Computed values

At the rev-vdW-DF2 level, Pb3As2 in No. 166 shows a total magnetic moment per atom of 0.0 Bohr magnetons per atom.

At the r2SCAN+rVV10 level, Tl3BS3 in P21/m shows a density ρ of 6.92 g cm⁻³, an E_compound − E_competing phases of -13 meV/atom and a cohesive energy per atom of 3.74 eV atom⁻¹.

At the DFT-r2SCAN level, LiBa2ScPb2 in No. 115 shows a V/N of 34 Å³ per atom.

At the DFT-HSE06 level, Cs2PdBr4Cl2 in I4/mmm shows a theoretical min. direct gap of 1.54 eV.

At the DFT-r2SCAN level, SrTiN2 in No. 129 shows a density ρ of 4.65 g cm⁻³.

At the DFT-r2SCAN level, β1-K2ThF6 shows a formation enthalpy of -3.9 eV atom⁻¹.

According to r2SCAN+rVV10, Na3SrAu in No. 99 has a density ρ of 3.57 g cm⁻³, an E_compound − E_competing phases of 70 meV/atom, a cohesive energy per atom of 2.07 eV atom⁻¹ and an electronic density of states at the Fermi level N(E_F) of 0.47 per eV per atom.

At the DFT-HSE06 level, Ca3PbS4 in No. 65 shows a theoretical E_gap of 3.1 eV.

According to DFT-r2SCAN, La2PI in R-3m has a formation enthalpy of -1.7 eV atom⁻¹.

According to DFT-r2SCAN, KInO2 in No. 122 has a density ρ of 4.32 g cm⁻³, an E_compound − E_competing phases of 107 meV/atom and a cohesive energy per atom of 3.94 eV atom⁻¹.

According to DFT-HSE06, BaHgO2 in P63/mmc has a theoretical min. direct gap of 4.15 eV, a theoretical fundamental gap including spin–orbit effects of 4.00 eV, a density ρ of 6.52 g cm⁻³ and an E_compound − E_competing phases of 26 meV/atom.

At the HSE06+D3 level, BaSi4H2 in No. 164 shows a total magnetic moment per atom of 0.0 Bohr magnetons per atom.